Computed values

La3Fe3Ga (Cmcm, #63); r2SCAN meta-GGA; logarithmic volume derivative of the magnetic moment 0.60; bulk modulus 43.9 GPa
Co3GeN (Cmcm, #63); r2SCAN meta-GGA; elastic modulus c44 116 GPa; elastic modulus c55 74.9 GPa; elastic modulus c66 74.5 GPa
BiP (C2/m, #12); r2SCAN+rVV10; mean atoms-in-molecules (AIM) charge on Bi 0.26 e; mean atoms-in-molecules (AIM) charge on P -0.26 e
Na2BiPuS4 (P2/m); r2SCAN shifted to the HSE06 gap; calculated absorption edge offset above Eg 0.55 eV; direct absorption onset at α = 10 μm⁻¹ 3.82 eV; α_dir(589 nm) 0.00 per μm; photovoltaic efficiency limit of a 0.5 μm film from direct optical transitions 7.3 %
Ca3AuZn (C2/m, #12); r2SCAN meta-GGA; interband contribution to ε2 at 0.5 eV 86; interband contribution to ε2 at 0.75 eV 49; interband contribution to ε2 at 1 eV 33; interband contribution to ε2 at 1.25 eV 18; interband contribution to ε2 at 1.5 eV 14; interband contribution to ε2 at 2 eV 6.9
NaNiInCl6 (P-31c, #163); r2SCAN+U; zz component of the Na electric-field-gradient tensor in its principal axis system -0.21 ×10²¹ V/m²; asymmetry parameter of the electric field gradient at Na 0.00; magnitude of the Na quadrupole coupling constant 0.517 MHz; frequency of the uppermost Na NQR line 0.258 MHz; zz component of the Ni electric-field-gradient tensor in its principal axis system 0.12 ×10²¹ V/m²; asymmetry parameter of the electric field gradient at Ni 0.00
K3Tl3VBr8 (R-3m); r2SCAN+U+rVV10 shifted to the HSE06 gap; ordinary-ray index of refraction at a wavelength of 589 nm 1.84; refractive index for 589 nm light polarised parallel to the c-axis 1.90
BaBeNpN3 (P-1, #2); r2SCAN meta-GGA; electron m* at 5° relative to [1−11] 0.66 m0; electron m* at 18° relative to the a axis 1.1 m0; electron m* at 5° relative to [011] 2.4 m0
Na3MoO3N (Pmn2_1, #31); r2SCAN shifted to the HSE06 gap; direct absorption onset at α = 1 μm⁻¹ 5.25 eV; calculated absorption edge offset above Eg 0.18 eV; direct absorption onset at α = 10 μm⁻¹ 5.31 eV; α_dir(589 nm) 0.00 per μm; photovoltaic efficiency limit of a 0.5 μm film from direct optical transitions 0.0 %
Ag2F5 (P-1); r2SCAN meta-GGA; me* 1.90 m0
C8H20N10Ni (P2_1/c, #14); r2SCAN+rVV10; mean atoms-in-molecules (AIM) charge on Ni 0.96 e; mean atoms-in-molecules (AIM) charge on C 0.99 e; mean atoms-in-molecules (AIM) charge on N -1.28 e; mean atoms-in-molecules (AIM) charge on H 0.19 e
CaBi4Si3O13 (P63); r2SCAN meta-GGA; dE_g/dP -0.8 meV/GPa; calculated volume deformation potential of the band gap aV 0.07 eV; calculated direct-gap volume deformation potential aV -1.14 eV; bulk modulus 82.9 GPa
Cs3Li2ScBr8 (P-3m1, #164); r2SCAN+rVV10; magnitude of the Sc quadrupole coupling constant 2.68 MHz; frequency of the uppermost Sc NQR line 0.575 MHz
Sr7TeI12 (R-3); r2SCAN+rVV10; number of 5s electrons per tellurium atom in filled states 1.9; centre of gravity of the occupied Te 5s states with respect to the top of the valence band -9.00 eV; number of 5p electrons per tellurium atom in filled states 5.5; centre of gravity of the occupied Te 5p states with respect to the top of the valence band -0.50 eV; number of 5p electrons per iodine atom in filled states 5.7; centre of gravity of the occupied I 5p states with respect to the top of the valence band -1.08 eV
Ba3Pd4Au4 (I-43m, #217); r2SCAN meta-GGA; volume-normalized absorption cross section of a small nanosphere in water (400–700 nm) 21 μm²/μm³; volume-normalized absorption cross section of a small nanosphere in water (700–1350 nm) 4.0 μm²/μm³
BaZnCr2O8 (R-3, #148); HSE06 hybrid DFT; calculated smallest direct gap 4.15 eV; calculated band gap with SOC 4.11 eV